Simulation summary

With r²SCAN, we obtain for a substitutional Pd impurity at the Rh site in LiZrRhSn (space group F-43m) (1 in 8) a lattice constant a of 6.456 Å, a mean distance from the doped site to its 8 nearest neighbours of 2.811 Å and a change in volume per atom of 0.664 %.
With GGA-PBEsol, we obtain for a substitutional Rh impurity at the Ta site in cubic potassium tantalate (1 in 8) a net spin moment of the cell of 2 μB and a largest spin moment on one atom of 0.766 μB.
With HISS, we obtain for LaZnSi (space group I41md) a density of states within about 0.4 eV of the Fermi level of 0.478 states/eV per atom.
With GGA-PBEsol, we obtain for a neutral Au antisite on the Sn site (site 1 of 3) in Au4Ga3Sn3 (space group P3m1) (40-atom cell, from the pure elements) (remark: doubtful) a defect formation energy of 0.5 eV.
Calculations on a substitutional Ta impurity at the Zr site in ZrI2Cl (space group Ama2) (1 in 8) with HSE06+D3(BJ) (remark: doubtful) yield a density of states within about 0.4 eV of the Fermi level of 0.226 states/eV per atom.
Calculations on PtTa2S4Se2 (space group C2/m) with rVV10 yield a density of states within about 0.4 eV of the Fermi level of 0.161 states/eV per atom, a shear modulus (Hill average) of 22.13 GPa, a Young's modulus (Hill average) of 57.10 GPa, a highest zone-centre vibration of the computed cell of 352.6 cm⁻¹ and a Poisson's ratio (Hill average) of 0.290.
Calculations on a neutral Rh antisite on the Ti site in TiRh7 (space group Fm-3m) (32-atom cell) with rSCAN yield a density of states within about 0.4 eV of the Fermi level of 1.078 states/eV per atom.
Calculations on Hf2Mo3Si4(010) (space group P21/c) (13.4 Å film) with HSEsol yield a density of states within about 0.2 eV of the Fermi level of 0.384 states/eV per atom.
Calculations on a two-dimensional (2D) nanosheet of Sn4GeS5Se5 (space group Cm) (2 layers) with HSE06+D3 yield a cleavage energy of 0.2 J/m2.
Calculations on a neutral Zr-site vacancy (site 4 of 5) in ScZr12Al3 (space group P4/mmm) (32-atom cell, from the pure elements) with HSE (remark: doubtful: it includes the strain energy of another functional's geometry) yield a defect formation energy of 2.4 eV.
Calculations on Cd5CuZnSTe6 (space group P1) (middle pair) with PET-MAD-S 1.6 (machine-learned potential) yield an interaction energy of the pair (negative for attraction) of 0.168 eV.
With GGA-PBEsol, we obtain for MgHgF2 (space group R-3m) a density of states within about 0.4 eV of the Fermi level of 0.088 states/eV per atom.
With MACE-MPA-0 (machine-learned potential), we obtain for CrB-type YGe a volume of 23 Å³/atom.
With r²SCAN, we obtain for CaHfV2O8 (space group I-4m2) a lattice constant a of 6.984 Å and a lattice constant c of 6.129 Å.
Calculations on Zr5GaSn2 (space group I4/mcm) with BLYP yield a computed band gap of 0.0 eV.
With PET-MAD-S 1.6 (machine-learned potential), we obtain for La4H3F9 (space group Cm) an elastic Debye temperature of 367.9 K.